{"compound": "rhombohedral Y-Pd-Cu-Al compound YPd4CuAl2", "space_group": "R-3m", "method": "DFT (r2SCAN)", "resistivity times mean free path along worst axis [×10⁻¹⁶ Ω m²]": 14.2}
{"compound": "triclinic lithium niobium sulfide Li2NbS3", "space_group": "P-1", "method": "DFT (r2SCAN)", "electron mass (at 23° from [1−10]) [m_e]": 0.62, "electron mass (at 9° from [01−1]) [m_e]": 0.99, "electron mass (at 2° from [111]) [m_e]": 9.0}
{"compound": "monoclinic Ba2(PO4)I", "space_group": "P2_1/c", "method": "r2SCAN with spin–orbit coupling", "valence spin splitting [meV]": 0.00, "valence spin splitting coefficient α [eV Å]": 0.00, "conduction spin splitting [meV]": 0.00, "conduction spin splitting coefficient α [eV Å]": 0.00}
{"compound": "tetragonal hafnium gallium silicide Hf4GaSi", "space_group": "P4/mcc", "method": "DFT (r2SCAN)", "field gradient Vzz (Hf) [×10²¹ V/m²]": -7.76, "field gradient's asymmetry (Hf)": 0.87, "quadrupole coupling size (Hf) [MHz]": 632, "highest NQR line (Hf) [MHz]": 124, "field gradient Vzz (Ga) [×10²¹ V/m²]": 7.10, "field gradient's asymmetry (Ga)": 0.00}